BaSi6N8O (space group Imm2), -3.6% biaxial strain in the (001) plane / DFT-r2SCAN (remark: without LO-TO splitting) / top optical phonon 1250 cm-1
WCrN (space group No. 129) / MACE-MPA-0 (machine-learned potential) / shear modulus (Hill average) 73.13 GPa / Young's modulus (Hill average) 198.8 GPa / elastic constant C11 461.7 GPa / elastic constant C12 293.3 GPa / elastic constant C13 151.3 GPa / elastic constant C33 232.4 GPa
Ba3LaO4 (space group No. 12) / DFT-PBEsol / density of states within about 0.2 eV of the Fermi level 0.220 states/eV per atom / shear modulus (Hill average) 43.84 GPa / Young's modulus (Hill average) 112.5 GPa / Poisson's ratio (Hill average) 0.282 / longitudinal speed of sound in a polycrystal 4.679 km/s / transverse speed of sound in a polycrystal 2.576 km/s
CsK2BiF6 (space group No. 146) / evGW@r2SCAN / computed band gap 8.76 eV
vanadium dioxide(R), in the CrO2 lattice / DFT-PBEsol / net moment 0.33 μB/atom
GeSiC2 (space group R3m), at 10 GPa / r2SCAN50 / computed band gap 3.30 eV
PbCdO2 (space group No. 62), at p = 8 GPa / vdW-DF3-opt2 / computed band gap 1.09 eV
Zr3CuAu2Ga3Sn3 (space group No. 2) / DFT-PBEsol / mean distance from Cu to its 12 nearest neighbours 2.945 Å
BaSrZn4O6 (space group No. 12) / DFT-PBEsol / energy of formation -1.87 eV/atom
Cs2O8IBr (space group No. 119), ε_biax = +1.5% in the (001) plane / HLE16 / mean electronic relative permittivity 2.142 / long-wavelength refractive index (mean over directions) 1.464 / birefringence (extraordinary less ordinary index) -0.006
Ag2CdSiS2Se2 (space group No. 42) / PET-OMAD-S (machine-learned potential) / bulk modulus 61 GPa
KIrS2 (space group No. 194) / TPSS / mean electron mass 0.43 m_e
Tl2Ga2S3Se (space group No. 8) / r2SCAN+rVV10 / mean distance from the Tl site to its 4 nearest neighbours 3.117 Å
BaMg4Ga2Al (space group No. 123) / DFT-HSE06 / lowest optical phonon at the zone centre (negative if imaginary) 83.70 cm⁻¹
ZrGe2O6 (space group No. 162) / DFT (LDA) / elastic constant C33 323.8 GPa / elastic constant C44 155.3 GPa / Poisson's ratio (Hill average) 0.281 / longitudinal speed of sound in a polycrystal 8.286 km/s / transverse speed of sound in a polycrystal 4.572 km/s / elastic Debye temperature 699.1 K
Na2ScBiS4 (space group No. 10) / DFT-r2SCAN (remark: doubtful) / mean electron mass 0.94 m_e
VMo2CrO6 (space group No. 146), at p = 8 GPa / DFT-r2SCAN / computed band gap 0.00 eV
Sn2Ge7Si3 (space group No. 156) / r2SCAN+SOC / volume 24.0 Å³/atom
Zn3CoN (space group P4/mmm) / DFT-r2SCAN / lowest optical phonon at the zone centre (negative if imaginary) -114.1 cm⁻¹
RbTaSI2Cl2 (space group No. 5) / DFT-r2SCAN / shear modulus (Hill average) 4.14 GPa / Young's modulus (Hill average) 10.38 GPa / highest zone-centre vibration of the computed cell 470.0 cm⁻¹ / Poisson's ratio (Hill average) 0.254 / longitudinal speed of sound in a polycrystal 1.754 km/s / transverse speed of sound in a polycrystal 1.007 km/s
LaPd2Au (space group P4/mmm) / DFT-PBEsol / computed band gap 0.00 eV
ordered Ga0.25Al0.75N (space group No. 115) / DFT-r2SCAN / volume 10.7 Å³/atom
BaSiP2O8 (space group No. 12), -3% uniaxial strain parallel to [010] / DFT-r2SCAN / energy relative to the unstrained cell 9.395 meV/atom / uniaxial stress, positive in tension -8.000 GPa
CsK2P (space group Fm-3m) / DFT-r2SCAN / density 3.002 g/cm³ / mean distance to the nearest neighbour 3.517 Å / lattice constant a 8.121 Å / mean distance from the Cs site to its 8 nearest neighbours 3.517 Å
CsPbTlCl6 (space group No. 149) / PET-MAD-S 1.6+D3(BJ) (machine-learned potential) / volume 37.2 Å³/atom
Cs2BiSbN2 (space group No. 8) / DFT-HSE06 (remark: doubtful: it relaxed to a cell whose proportions differ from the given one's by over 8%) / volume 41.9 Å³/atom
LaY2CuO6 (space group No. 6) / DFT-r2SCAN / energy of formation -3.00 eV/atom
Ru2AuAl3 (space group No. 65) / vdW-DF-C09 / volume 14.0 Å³/atom
SrAu2P (space group I-4m2) / DFT-r2SCAN / energy of formation -0.75 eV/atom
La4InAgS8 (space group No. 216) / PET-OMAD-S (machine-learned potential) / shear modulus (Hill average) 11.35 GPa / Young's modulus (Hill average) 31.83 GPa / elastic constant C11 75.95 GPa / elastic constant C12 43.78 GPa / elastic constant C44 8.96 GPa / highest zone-centre vibration of the computed cell 312.2 cm⁻¹
Hf2RuCu (space group No. 225) / TM / density of states within about 0.2 eV of the Fermi level 0.695 states/eV per atom / mean Fermi velocity 3.775 10⁵ m/s
Pb3Zn2S3Te2 (space group No. 160) / HSE03+SOC (remark: doubtful: the cells may differ in a second way, such as a distortion that only some of them made, so their differences needn't come from the stated change) / computed band gap 0.20 eV